Relaxed structures from a DFT study of a free-standing 0.56 nm diameter [10-10] nanowire of Al3Ir (P63/mmc); 12 atoms per repeat

They can include metastable forms, forms that only their symmetry keeps from distorting, and reference structures, such as a clean host or a free molecule. Many lattices were held, and may come from another functional.

A wire (9 Al and 3 Ir atoms), relaxed in PBEsol:
12
Lattice="7.3947 0 0 0 16 0 0 -8 13.8564" pbc="T F F"
Al 7.181 2.749 5.311
Al 7.182 5.274 5.329
Al 2.107 4.008 5.844
Ir 5.061 4.006 6.227
Al 3.57 2.226 7.163
Al 3.566 5.773 7.188
Al 6.036 1.532 7.382
Ir 1.082 2.164 7.371
Ir 1.08 5.83 7.398
Al 6.034 6.458 7.416
Al 6.919 3.993 7.783
Al 1.957 3.987 8.725

A wire (9 Al and 3 Ir atoms), relaxed in PBEsol:
12
Lattice="7.3947 0 0 0 16 0 0 -8 13.8564" pbc="T F F"
Al 6.343 1.82 5.671
Al 2.312 4 5.68
Al 6.343 6.18 5.671
Al 3.671 1.841 6.928
Ir 1.169 2.073 6.928
Ir 4.844 4 6.928
Al 7.245 4 6.928
Ir 1.169 5.927 6.928
Al 3.671 6.159 6.928
Al 6.343 1.82 8.185
Al 2.312 4 8.176
Al 6.343 6.18 8.185

A wire (9 Al and 3 Ir atoms), relaxed in r2SCAN:
12
Lattice="7.3947 0 0 0 16 0 0 -8 13.8564" pbc="T F F"
Al 7.206 2.754 5.311
Al 7.206 5.27 5.329
Al 2.102 4.008 5.869
Ir 5.078 4.006 6.225
Al 3.562 2.242 7.177
Al 3.561 5.755 7.201
Al 6.014 1.573 7.343
Ir 1.08 2.152 7.387
Ir 1.079 5.841 7.414
Al 6.013 6.419 7.378
Al 6.94 3.993 7.769
Al 1.933 3.987 8.737
